First-principles data

Formula, Symmetry, Case, Theory, Remark, Result
orthorhombic silver indium diselenide, -, free holes, HSE06 + SOC, -, 900 K Seebeck coefficient when doped to 1e+18 carriers per cubic centimeter 632 μV K⁻¹; 900 K Seebeck coefficient when doped to 1e+19 carriers per cubic centimeter 462 μV K⁻¹; 900 K Seebeck coefficient when doped to 1e+20 carriers per cubic centimeter 272 μV K⁻¹; 900 K Seebeck coefficient when doped to 1e+21 carriers per cubic centimeter 116 μV K⁻¹
AsGaGeSe, P3m1, free holes, r²SCAN + SOC, "The undoped crystal's own electrons and holes change the coefficient by 10 μV/K or more up to 10¹⁸ per cm³ at 900 K, and the second set's often at heavier doping and lower temperature too. Those values hang on the gap, and on giving electrons and holes the same relaxation time. r2SCAN usually makes a gap too narrow. HSE06 gives these bands a gap of 1.10 eV", 900 K Seebeck coefficient when doped to 1e+18 carriers per cubic centimeter 265 μV K⁻¹; 900 K Seebeck coefficient when doped to 1e+19 carriers per cubic centimeter 344 μV K⁻¹; 900 K Seebeck coefficient when doped to 1e+20 carriers per cubic centimeter 168 μV K⁻¹
orthorhombic perovskite scandium orthoaluminate, -, n-type carriers, HSE06 + SOC, -, 900 K Seebeck coefficient when doped to 1e+18 carriers per cubic centimeter -842 μV K⁻¹; 900 K Seebeck coefficient when doped to 1e+19 carriers per cubic centimeter -644 μV K⁻¹; 900 K Seebeck coefficient when doped to 1e+20 carriers per cubic centimeter -446 μV K⁻¹; 900 K Seebeck coefficient when doped to 1e+21 carriers per cubic centimeter -250 μV K⁻¹
Mg3Te4Zn, P-43m, n-type carriers, r²SCAN + SOC, -, 900 K Seebeck coefficient when doped to 1e+18 carriers per cubic centimeter -515 μV K⁻¹; 900 K Seebeck coefficient when doped to 1e+19 carriers per cubic centimeter -319 μV K⁻¹; 900 K Seebeck coefficient when doped to 1e+20 carriers per cubic centimeter -146 μV K⁻¹
Bi2Li3Pr, P-3m1, n-type carriers, r²SCAN + SOC, "The undoped crystal's own electrons and holes change the coefficient by 10 μV/K or more up to 10²¹ per cm³ at 300 K, up to 10²¹ at 600 K and up to 10²¹ at 900 K, and the second set's often at heavier doping and lower temperature too. Those values hang on the overlap, and on giving electrons and holes the same relaxation time. r2SCAN can close a real gap. In the DFT code and without spin-orbit coupling, HSE06 gives these bands no gap", 900 K Seebeck coefficient when doped to 1e+18 carriers per cubic centimeter -23 μV K⁻¹; 900 K Seebeck coefficient when doped to 1e+19 carriers per cubic centimeter -24 μV K⁻¹; 900 K Seebeck coefficient when doped to 1e+20 carriers per cubic centimeter -34 μV K⁻¹; 900 K Seebeck coefficient when doped to 1e+21 carriers per cubic centimeter -71 μV K⁻¹
aluminium monoselenide, P6_3/mmc, n-type carriers, HSE06 + SOC, -, 900 K Seebeck coefficient when doped to 1e+18 carriers per cubic centimeter -664 μV K⁻¹; 900 K Seebeck coefficient when doped to 1e+19 carriers per cubic centimeter -466 μV K⁻¹; 900 K Seebeck coefficient when doped to 1e+20 carriers per cubic centimeter -272 μV K⁻¹; 900 K Seebeck coefficient when doped to 1e+21 carriers per cubic centimeter -106 μV K⁻¹
Bi2O5Ti, Pnma, free holes, HSE06 + SOC, -, 900 K Seebeck coefficient when doped to 1e+18 carriers per cubic centimeter 777 μV K⁻¹; 900 K Seebeck coefficient when doped to 1e+19 carriers per cubic centimeter 579 μV K⁻¹; 900 K Seebeck coefficient when doped to 1e+20 carriers per cubic centimeter 381 μV K⁻¹; 900 K Seebeck coefficient when doped to 1e+21 carriers per cubic centimeter 191 μV K⁻¹
orthorhombic CaHfO3, Pnma, electrons, r²SCAN + SOC, -, 900 K Seebeck coefficient when doped to 1e+18 carriers per cubic centimeter -710 μV K⁻¹; 900 K Seebeck coefficient when doped to 1e+19 carriers per cubic centimeter -513 μV K⁻¹; 900 K Seebeck coefficient when doped to 1e+20 carriers per cubic centimeter -321 μV K⁻¹; 900 K Seebeck coefficient when doped to 1e+21 carriers per cubic centimeter -157 μV K⁻¹
Sr(N3)2, Fddd, holes, HSE06 + SOC, "The holes are so heavy that they may hop rather than move in bands, which the calculation assumes", 900 K Seebeck coefficient when doped to 1e+18 carriers per cubic centimeter 872 μV K⁻¹; 900 K Seebeck coefficient when doped to 1e+19 carriers per cubic centimeter 674 μV K⁻¹; 900 K Seebeck coefficient when doped to 1e+20 carriers per cubic centimeter 476 μV K⁻¹; 900 K Seebeck coefficient when doped to 1e+21 carriers per cubic centimeter 278 μV K⁻¹
K4P2PdS8, P-1, free holes, r²SCAN + SOC, -, 900 K Seebeck coefficient when doped to 1e+18 carriers per cubic centimeter 789 μV K⁻¹; 900 K Seebeck coefficient when doped to 1e+19 carriers per cubic centimeter 591 μV K⁻¹; 900 K Seebeck coefficient when doped to 1e+20 carriers per cubic centimeter 392 μV K⁻¹; 900 K Seebeck coefficient when doped to 1e+21 carriers per cubic centimeter 194 μV K⁻¹
C6H4AgN5, P-1, n-type carriers, HSE06 + SOC, "The electrons are so heavy that they may hop rather than move in bands, which the calculation assumes", 900 K Seebeck coefficient when doped to 1e+18 carriers per cubic centimeter -768 μV K⁻¹; 900 K Seebeck coefficient when doped to 1e+19 carriers per cubic centimeter -570 μV K⁻¹; 900 K Seebeck coefficient when doped to 1e+20 carriers per cubic centimeter -371 μV K⁻¹; 900 K Seebeck coefficient when doped to 1e+21 carriers per cubic centimeter -168 μV K⁻¹
thulium pentaphosphide, P2_1/m, n-type carriers, r²SCAN + SOC, "The undoped crystal's own electrons and holes change the coefficient by 10 μV/K or more up to 10¹⁹ per cm³ at 600 K and up to 10¹⁹ at 900 K, and the second set's often at heavier doping and lower temperature too. Those values hang on the gap, and on giving electrons and holes the same relaxation time. r2SCAN usually makes a gap too narrow. In the DFT code and without spin-orbit coupling, HSE06 gives these bands a gap of 0.69 eV", 900 K Seebeck coefficient when doped to 1e+18 carriers per cubic centimeter -129 μV K⁻¹; 900 K Seebeck coefficient when doped to 1e+19 carriers per cubic centimeter -203 μV K⁻¹; 900 K Seebeck coefficient when doped to 1e+20 carriers per cubic centimeter -185 μV K⁻¹; 900 K Seebeck coefficient when doped to 1e+21 carriers per cubic centimeter -64 μV K⁻¹
LiNbO3-type magnesium metatitanate, -, n-type carriers, r²SCAN + SOC, -, 900 K Seebeck coefficient when doped to 1e+18 carriers per cubic centimeter -881 μV K⁻¹; 900 K Seebeck coefficient when doped to 1e+19 carriers per cubic centimeter -682 μV K⁻¹; 900 K Seebeck coefficient when doped to 1e+20 carriers per cubic centimeter -484 μV K⁻¹; 900 K Seebeck coefficient when doped to 1e+21 carriers per cubic centimeter -286 μV K⁻¹
cadmium(II) sulfide, R3m, free holes, HSE06 + SOC, -, 900 K Seebeck coefficient when doped to 1e+18 carriers per cubic centimeter 726 μV K⁻¹; 900 K Seebeck coefficient when doped to 1e+19 carriers per cubic centimeter 528 μV K⁻¹; 900 K Seebeck coefficient when doped to 1e+20 carriers per cubic centimeter 333 μV K⁻¹; 900 K Seebeck coefficient when doped to 1e+21 carriers per cubic centimeter 155 μV K⁻¹
SBT, I4/mmm, n-type carriers, r²SCAN + SOC, -, 900 K Seebeck coefficient when doped to 1e+18 carriers per cubic centimeter -663 μV K⁻¹; 900 K Seebeck coefficient when doped to 1e+19 carriers per cubic centimeter -465 μV K⁻¹; 900 K Seebeck coefficient when doped to 1e+20 carriers per cubic centimeter -269 μV K⁻¹; 900 K Seebeck coefficient when doped to 1e+21 carriers per cubic centimeter -91 μV K⁻¹
B14Cl2Li10O25, F23, free holes, r²SCAN + SOC, "The holes are so heavy that they may hop rather than move in bands, which the calculation assumes", 900 K Seebeck coefficient when doped to 1e+18 carriers per cubic centimeter 897 μV K⁻¹; 900 K Seebeck coefficient when doped to 1e+19 carriers per cubic centimeter 698 μV K⁻¹; 900 K Seebeck coefficient when doped to 1e+20 carriers per cubic centimeter 500 μV K⁻¹; 900 K Seebeck coefficient when doped to 1e+21 carriers per cubic centimeter 301 μV K⁻¹
BaPtO2, Cmcm, holes, r²SCAN + SOC, "The undoped crystal's own electrons and holes change the coefficient by 10 μV/K or more up to 10¹⁸ per cm³ at 900 K, and the second set's often at heavier doping and lower temperature too. Those values hang on the gap, and on giving electrons and holes the same relaxation time. r2SCAN usually makes a gap too narrow. HSE06 gives these bands a gap of 1.85 eV", 900 K Seebeck coefficient when doped to 1e+18 carriers per cubic centimeter 553 μV K⁻¹; 900 K Seebeck coefficient when doped to 1e+19 carriers per cubic centimeter 561 μV K⁻¹; 900 K Seebeck coefficient when doped to 1e+20 carriers per cubic centimeter 365 μV K⁻¹; 900 K Seebeck coefficient when doped to 1e+21 carriers per cubic centimeter 159 μV K⁻¹
elpasolite-type AlF6H8N2Na, -, n-type carriers, r²SCAN + SOC, -, 900 K Seebeck coefficient when doped to 1e+18 carriers per cubic centimeter -556 μV K⁻¹; 900 K Seebeck coefficient when doped to 1e+19 carriers per cubic centimeter -359 μV K⁻¹; 900 K Seebeck coefficient when doped to 1e+20 carriers per cubic centimeter -174 μV K⁻¹
GaInTe3, Cc, n-type carriers, r²SCAN + SOC, "The undoped crystal's own electrons and holes change the coefficient by 10 μV/K or more up to 10¹⁸ per cm³ at 900 K, and the second set's often at heavier doping and lower temperature too. Those values hang on the gap, and on giving electrons and holes the same relaxation time. r2SCAN usually makes a gap too narrow. HSE06 gives these bands a gap of 1.18 eV", 900 K Seebeck coefficient when doped to 1e+18 carriers per cubic centimeter -502 μV K⁻¹; 900 K Seebeck coefficient when doped to 1e+19 carriers per cubic centimeter -453 μV K⁻¹; 900 K Seebeck coefficient when doped to 1e+20 carriers per cubic centimeter -265 μV K⁻¹; 900 K Seebeck coefficient when doped to 1e+21 carriers per cubic centimeter -112 μV K⁻¹
C2H5KN3O3PS2, P-1, n-type carriers, HSE06 + SOC, "The electrons are so heavy that they may hop rather than move in bands, which the calculation assumes", 900 K Seebeck coefficient when doped to 1e+18 carriers per cubic centimeter -751 μV K⁻¹; 900 K Seebeck coefficient when doped to 1e+19 carriers per cubic centimeter -552 μV K⁻¹; 900 K Seebeck coefficient when doped to 1e+20 carriers per cubic centimeter -353 μV K⁻¹; 900 K Seebeck coefficient when doped to 1e+21 carriers per cubic centimeter -152 μV K⁻¹
Ba2Se2Te, I4/mmm, n-type carriers, HSE06 + SOC, -, 900 K Seebeck coefficient when doped to 1e+18 carriers per cubic centimeter -649 μV K⁻¹; 900 K Seebeck coefficient when doped to 1e+19 carriers per cubic centimeter -451 μV K⁻¹; 900 K Seebeck coefficient when doped to 1e+20 carriers per cubic centimeter -260 μV K⁻¹; 900 K Seebeck coefficient when doped to 1e+21 carriers per cubic centimeter -111 μV K⁻¹
Ba2BiNbO6, R-3, holes, HSE06 + SOC, -, 900 K Seebeck coefficient when doped to 1e+18 carriers per cubic centimeter 656 μV K⁻¹; 900 K Seebeck coefficient when doped to 1e+19 carriers per cubic centimeter 458 μV K⁻¹; 900 K Seebeck coefficient when doped to 1e+20 carriers per cubic centimeter 267 μV K⁻¹; 900 K Seebeck coefficient when doped to 1e+21 carriers per cubic centimeter 111 μV K⁻¹
CaAgBi, P63/mmc, holes, r²SCAN + SOC, "The undoped crystal's own electrons and holes change the coefficient by 10 μV/K or more up to 10²⁰ per cm³ at 300 K, up to 10²⁰ at 600 K and up to 10²⁰ at 900 K, and the second set's often at heavier doping and lower temperature too. Those values, of which some even have their sign reversed, hang on the overlap, and on giving electrons and holes the same relaxation time. r2SCAN can close a real gap. HSE06 gives these bands no gap", 900 K Seebeck coefficient when doped to 1e+18 carriers per cubic centimeter -72 μV K⁻¹; 900 K Seebeck coefficient when doped to 1e+19 carriers per cubic centimeter -71 μV K⁻¹; 900 K Seebeck coefficient when doped to 1e+20 carriers per cubic centimeter -57 μV K⁻¹; 900 K Seebeck coefficient when doped to 1e+21 carriers per cubic centimeter 41 μV K⁻¹
omeiite (As2Os), -, n-type carriers, r²SCAN + SOC, "The undoped crystal's own electrons and holes change the coefficient by 10 μV/K or more up to 10¹⁸ per cm³ at 600 K and up to 10¹⁹ at 900 K, and the second set's often at heavier doping and lower temperature too. Those values hang on the gap, and on giving electrons and holes the same relaxation time. r2SCAN usually makes a gap too narrow. HSE06 gives these bands a gap of 1.20 eV", 900 K Seebeck coefficient when doped to 1e+18 carriers per cubic centimeter -255 μV K⁻¹; 900 K Seebeck coefficient when doped to 1e+19 carriers per cubic centimeter -467 μV K⁻¹; 900 K Seebeck coefficient when doped to 1e+20 carriers per cubic centimeter -365 μV K⁻¹; 900 K Seebeck coefficient when doped to 1e+21 carriers per cubic centimeter -177 μV K⁻¹
HfNiSi, Pnma, n-type carriers, HSE06 + SOC, -, 900 K Seebeck coefficient when doped to 1e+18 carriers per cubic centimeter -36 μV K⁻¹; 900 K Seebeck coefficient when doped to 1e+19 carriers per cubic centimeter -37 μV K⁻¹; 900 K Seebeck coefficient when doped to 1e+20 carriers per cubic centimeter -47 μV K⁻¹; 900 K Seebeck coefficient when doped to 1e+21 carriers per cubic centimeter -90 μV K⁻¹
K2BaCr2O8, R-3m, electrons, r²SCAN + SOC, -, 900 K Seebeck coefficient when doped to 1e+18 carriers per cubic centimeter -839 μV K⁻¹; 900 K Seebeck coefficient when doped to 1e+19 carriers per cubic centimeter -641 μV K⁻¹; 900 K Seebeck coefficient when doped to 1e+20 carriers per cubic centimeter -443 μV K⁻¹; 900 K Seebeck coefficient when doped to 1e+21 carriers per cubic centimeter -244 μV K⁻¹
Br6DyLiRb2, Fm-3m, free holes, r²SCAN + SOC, -, 900 K Seebeck coefficient when doped to 1e+18 carriers per cubic centimeter 777 μV K⁻¹; 900 K Seebeck coefficient when doped to 1e+19 carriers per cubic centimeter 579 μV K⁻¹; 900 K Seebeck coefficient when doped to 1e+20 carriers per cubic centimeter 381 μV K⁻¹; 900 K Seebeck coefficient when doped to 1e+21 carriers per cubic centimeter 186 μV K⁻¹
rubidium tetrafluoroaurate(III), I4/mcm, n-type carriers, r²SCAN + SOC, "The electrons are so heavy that they may hop rather than move in bands, which the calculation assumes", 900 K Seebeck coefficient when doped to 1e+18 carriers per cubic centimeter -810 μV K⁻¹; 900 K Seebeck coefficient when doped to 1e+19 carriers per cubic centimeter -612 μV K⁻¹; 900 K Seebeck coefficient when doped to 1e+20 carriers per cubic centimeter -413 μV K⁻¹; 900 K Seebeck coefficient when doped to 1e+21 carriers per cubic centimeter -212 μV K⁻¹
NbO5V, P4/nmm, n-type carriers, HSE06 + SOC, -, 900 K Seebeck coefficient when doped to 1e+18 carriers per cubic centimeter -702 μV K⁻¹; 900 K Seebeck coefficient when doped to 1e+19 carriers per cubic centimeter -504 μV K⁻¹; 900 K Seebeck coefficient when doped to 1e+20 carriers per cubic centimeter -306 μV K⁻¹; 900 K Seebeck coefficient when doped to 1e+21 carriers per cubic centimeter -117 μV K⁻¹
ZnScGaO4, R3m, electrons, HSE06 + SOC, -, 900 K Seebeck coefficient when doped to 1e+18 carriers per cubic centimeter -510 μV K⁻¹; 900 K Seebeck coefficient when doped to 1e+19 carriers per cubic centimeter -315 μV K⁻¹; 900 K Seebeck coefficient when doped to 1e+20 carriers per cubic centimeter -138 μV K⁻¹
AgCaF6Ga, P-31c, free holes, r²SCAN + SOC, "The holes are so heavy that they may hop rather than move in bands, which the calculation assumes", 900 K Seebeck coefficient when doped to 1e+18 carriers per cubic centimeter 867 μV K⁻¹; 900 K Seebeck coefficient when doped to 1e+19 carriers per cubic centimeter 668 μV K⁻¹; 900 K Seebeck coefficient when doped to 1e+20 carriers per cubic centimeter 470 μV K⁻¹; 900 K Seebeck coefficient when doped to 1e+21 carriers per cubic centimeter 270 μV K⁻¹
baddeleyite-type TiO2, P21/c, holes, r²SCAN + SOC, -, 900 K Seebeck coefficient when doped to 1e+18 carriers per cubic centimeter 806 μV K⁻¹; 900 K Seebeck coefficient when doped to 1e+19 carriers per cubic centimeter 608 μV K⁻¹; 900 K Seebeck coefficient when doped to 1e+20 carriers per cubic centimeter 410 μV K⁻¹; 900 K Seebeck coefficient when doped to 1e+21 carriers per cubic centimeter 216 μV K⁻¹